wurtzite AlN in P63mc, Sb on N's site, charge 0
functional: DFT (r2SCAN)
Bader charge of Al (mean over 4 atoms 2.4 Å from the defect's centre): 2.33 e
Bader charge of Al (one atom 3.1 Å from the defect's centre): 2.40 e
Bader charge of N (mean over 9 atoms 3.2 Å from the defect's centre): -2.40 e
Bader charge of N (one atom 3.3 Å from the defect's centre): -2.41 e
Bader charge of N (one atom 4.8 Å from the defect's centre): -2.42 e

amorphous Al2O3 with 7.2 F atoms/nm², surface Al atom (bonded to F and 2 O, and to F of the adsorbate; 1.0 Å below the adsorbate-free surface's top heavy atom) beside intact adsorbed SiF4, coverage 0.90 per nm²
functional: r2SCAN on r2SCAN+rVV10 geometries
remark: one small patch, and a learned potential made the glass; the surface is metastable, as it has a lower form; at best metastable, as a reacted form is lower; a bond of the surface opens
Bader charge of Al (ground state): 2.50 e
Bader charge of Al (with the core hole, counting its charge): 3.02 e

clean (110) surface of NiAl, surface Al atom (bonded to 6 Ni and 4 Al, and to Se of the adsorbate; level with the adsorbate-free surface's top heavy atom; one of 2 alike) beside reacted H2Se (split into Se (on Al and Ni) and 2 × H (on Ni)), coverage 1.08 per nm²
functional: r2SCAN on r2SCAN+rVV10 geometries
remark: other products may be lower
Bader charge of Al (ground state): 1.68 e
Bader charge of Al (with the core hole, counting its charge): 0.17 e